With transition-state theory on PBEsol with r2SCAN+rVV10's prefactor, we obtain for a single Sb atom adsorbed at an A-type, square-microfaceted step of Os(0001) (remark: the same calculation in r2SCAN+rVV10 missed its lab check on barriers) a rate constant k(25 °C) per path for descent of the step by hopping of 5.3e+08 s⁻¹, a rate constant k(100 °C) per path for descent of the step by hopping of 2.7e+09 s⁻¹, a rate constant k(250 °C) per path for descent of the step by hopping of 1.7e+10 s⁻¹ and a rate constant k(400 °C) per path for descent of the step by hopping of 4.8e+10 s⁻¹.
With transition-state theory on r2SCAN+rVV10 with RPBE's prefactor, we obtain for a single Ti adatom at a B step (with a triangular microfacet) of Co(0001) (remark: this method missed its lab check on barriers; the search for paths was incomplete; the prefactor is assumed, and may be tenfold off) a rate constant k(25 °C) per path for descent of the step by hopping of 1.5e+06 s⁻¹, a rate constant k(100 °C) per path for descent of the step by hopping of 2.7e+07 s⁻¹, a rate constant k(250 °C) per path for descent of the step by hopping of 7.3e+08 s⁻¹ and a rate constant k(400 °C) per path for descent of the step by hopping of 4.6e+09 s⁻¹.